Cu5 Pd3 (Cmmm, #65) was studied in DFT-LDA (remark: doubtful), where its density of states within about 0.2 eV of the Fermi energy equals 0.421 states/eV per atom.
Ag4 Pd1 Y1 (R3m, #160) was studied in r²SCAN, where its density of states within about 0.2 eV of the Fermi energy equals 0.534 states/eV per atom.
Within r²SCAN, As1 Cu3 Fe3 Sb2 (P-6, #174) (remark: not the ground state) is found to have a density of states within about 0.2 eV of the Fermi energy of 0.424 states/eV per atom, a spin polarization near the Fermi level of -9.39 % and a largest local spin magnetic moment μ_spin of 3.019 μ_B.
BaMgYWO6 (Cm) was studied in DFT-LDA, where its density of states within about 0.2 eV of the Fermi energy equals 0.533 states/eV per atom.
Within HSE, Ge1 Ru1 Zr2 (P2_1/m, #11) (on the lattice of Zr2CoGe) is found to have a density of states within about 0.2 eV of the Fermi energy of 0.464 states/eV per atom.
Within DFT-LDA, Ta2VPt (P4/mmm) is found to have a density of states within about 0.2 eV of the Fermi energy of 0.883 states/eV per atom and an average Fermi velocity of 3.768 10⁵ m/s.
Within HISS, N1 Ta1 Ti1 (P4/mmm, #123) is found to have a density of states within about 0.2 eV of the Fermi energy of 0.197 states/eV per atom and an average Fermi velocity of 5.491 10⁵ m/s.
Within r²SCAN, MgAu2ZnGa (P3m1) is found to have a density of states within about 0.2 eV of the Fermi energy of 0.232 states/eV per atom.
Within HSE, Sc2 Ti1 Zn1 (P4/mmm, #123) is found to have a density of states within about 0.2 eV of the Fermi energy of 0.554 states/eV per atom, an average Fermi velocity of 3.275 10⁵ m/s, a G_VRH of 55.20 GPa, an aggregate Young's modulus Y (VRH) of 134.3 GPa, an elastic stiffness c11 of 142.9 GPa and an elastic stiffness c12 of 29.20 GPa.
Sb3 Se2 (R-3m, #166) was studied in DFT-LDA, where its density of states within about 0.2 eV of the Fermi energy equals 0.619 states/eV per atom.
Within optB88-vdW, H1 Li1 Pd1 (P4/mmm, #123) is found to have a density of states within about 0.2 eV of the Fermi energy of 0.142 states/eV per atom, an unscreened plasma energy averaged over polarisation directions of 5.741 eV, an intraband plasma frequency ω_p (E ∥ ab) of 5.950 eV, a Drude plasma frequency for light polarized along c of 5.298 eV, a bulk resistivity × MFP, directional mean of 14.84 10⁻¹⁶ Ω m² and a basal-plane resistivity scaling figure of merit (ρ_0λ) of 14.91 10⁻¹⁶ Ω m².
Within AM05, CaMg6Sc (P-6m2) (on the lattice of CaMg6Y) is found to have a density of states within about 0.2 eV of the Fermi energy of 0.808 states/eV per atom.
MoW3 (P2/m) (on the lattice of TiW3) was studied in GGA-PBEsol, where its density of states within about 0.2 eV of the Fermi energy equals 0.488 states/eV per atom, its average Fermi velocity equals 7.465 10⁵ m/s, its unscreened plasma energy averaged over polarisation directions equals 7.841 eV and its bulk resistivity × MFP, directional mean equals 7.494 10⁻¹⁶ Ω m².
Nb3 Zn2 (I4/mmm, #139) was studied in r²SCAN, where its density of states within about 0.2 eV of the Fermi energy equals 0.733 states/eV per atom, its unscreened plasma energy averaged over polarisation directions equals 4.350 eV, its intraband plasma frequency ω_p (E ∥ ab) equals 4.417 eV, its Drude plasma frequency for light polarized along c equals 4.213 eV, its bulk resistivity × MFP, directional mean equals 11.37 10⁻¹⁶ Ω m² and its basal-plane resistivity scaling figure of merit (ρ_0λ) equals 10.76 10⁻¹⁶ Ω m².
Within optB86b-vdW, C1 Ru3 Zr1 (Pm-3m, #221) is found to have a density of states within about 0.2 eV of the Fermi energy of 0.305 states/eV per atom.
HfNbAsP (P63mc) was studied in MS2, where its density of states within about 0.2 eV of the Fermi energy equals 0.423 states/eV per atom.